DFT results

Within Boltzmann equation in r2SCAN, α-GaF3 (temperature: 300) is found to have a r²SCAN-calculated mean κ_ph at room temperature of 11.5 W/mK, a worst-direction phonon thermal conductivity k_ph at room temperature (Boltzmann transport, r2SCAN) of 9.72 W/mK, a lattice thermal conductivity anisotropy ratio κ_max/κ_min at room temperature (BTE, r2SCAN) of 1.54, a mean fractional phonon linewidth at room temperature from r²SCAN Boltzmann transport calculations of 1.92 % and a proportion of κ_L due to wave-like phonon tunnelling at room temperature (Boltzmann equation, r2SCAN) of 3.57 %.
Within Boltzmann equation in r2SCAN, CsVN2 (No. 227) (temperature: 300) is found to have a r²SCAN-calculated mean κ_ph at room temperature of 8.5 W/mK, a worst-direction phonon thermal conductivity k_ph at room temperature (Boltzmann transport, r2SCAN) of 8.47 W/mK, a lattice thermal conductivity anisotropy ratio κ_max/κ_min at room temperature (BTE, r2SCAN) of 1.00, a mean fractional phonon linewidth at room temperature from r²SCAN Boltzmann transport calculations of 2.32 % and a proportion of κ_L due to wave-like phonon tunnelling at room temperature (Boltzmann equation, r2SCAN) of 12.84 %.
YAlSi2O4N2 (No. 15) (temperature: 300) was studied in Boltzmann equation in r2SCAN, where its r²SCAN-calculated mean κ_ph at room temperature equals 10.9 W/mK, its worst-direction phonon thermal conductivity k_ph at room temperature (Boltzmann transport, r2SCAN) equals 9.57 W/mK, its lattice thermal conductivity anisotropy ratio κ_max/κ_min at room temperature (BTE, r2SCAN) equals 1.41, its mean fractional phonon linewidth at room temperature from r²SCAN Boltzmann transport calculations equals 1.17 % and its proportion of κ_L due to wave-like phonon tunnelling at room temperature (Boltzmann equation, r2SCAN) equals 5.15 %.
Within Boltzmann equation in r2SCAN, Hf4O5N2 (I4cm) (temperature: 300) is found to have a r²SCAN-calculated mean κ_ph at room temperature of 6.81 W/mK, a worst-direction phonon thermal conductivity k_ph at room temperature (Boltzmann transport, r2SCAN) of 6.72 W/mK, a lattice thermal conductivity anisotropy ratio κ_max/κ_min at room temperature (BTE, r2SCAN) of 1.04, an average frequency-normalised phonon broadening at room temperature at the r2SCAN level of 2.5 % and a proportion of κ_L due to wave-like phonon tunnelling at room temperature (Boltzmann equation, r2SCAN) of 13.30 %.
ThVN3 (No. 161) (temperature: 300) was studied in Boltzmann equation in r2SCAN, where its r²SCAN-calculated mean κ_ph at room temperature equals 5.1 W/mK, its worst-direction phonon thermal conductivity k_ph at room temperature (Boltzmann transport, r2SCAN) equals 5.04 W/mK, its lattice thermal conductivity anisotropy ratio κ_max/κ_min at room temperature (BTE, r2SCAN) equals 1.02, its mean fractional phonon linewidth at room temperature from r²SCAN Boltzmann transport calculations equals 2.87 % and its proportion of κ_L due to wave-like phonon tunnelling at room temperature (Boltzmann equation, r2SCAN) equals 10.53 %.
chalcopyrite MgGeP2 (temperature: 300) was studied in Boltzmann equation in r2SCAN, where its r²SCAN-calculated mean κ_ph at room temperature equals 23.6 W/mK, its worst-direction phonon thermal conductivity k_ph at room temperature (Boltzmann transport, r2SCAN) equals 22.54 W/mK, its lattice thermal conductivity anisotropy ratio κ_max/κ_min at room temperature (BTE, r2SCAN) equals 1.14, its mean fractional phonon linewidth at room temperature from r²SCAN Boltzmann transport calculations equals 0.68 % and its proportion of κ_L due to wave-like phonon tunnelling at room temperature (Boltzmann equation, r2SCAN) equals 0.93 %.
delafossite LaCuO2 (R-3m) (temperature: 300) was studied in Boltzmann equation in r2SCAN, where its r²SCAN-calculated mean κ_ph at room temperature equals 15.2 W/mK, its worst-direction phonon thermal conductivity k_ph at room temperature (Boltzmann transport, r2SCAN) equals 12.62 W/mK, its lattice thermal conductivity anisotropy ratio κ_max/κ_min at room temperature (BTE, r2SCAN) equals 1.60, its mean fractional phonon linewidth at room temperature from r²SCAN Boltzmann transport calculations equals 2.58 % and its proportion of κ_L due to wave-like phonon tunnelling at room temperature (Boltzmann equation, r2SCAN) equals 1.00 %.
CaMg2H6 (P-31m) (temperature: 300) was studied in Boltzmann equation in r2SCAN, where its r²SCAN-calculated mean κ_ph at room temperature equals 8.7 W/mK, its worst-direction phonon thermal conductivity k_ph at room temperature (Boltzmann transport, r2SCAN) equals 8.58 W/mK, its lattice thermal conductivity anisotropy ratio κ_max/κ_min at room temperature (BTE, r2SCAN) equals 1.02, its mean fractional phonon linewidth at room temperature from r²SCAN Boltzmann transport calculations equals 1.68 % and its proportion of κ_L due to wave-like phonon tunnelling at room temperature (Boltzmann equation, r2SCAN) equals 3.02 %.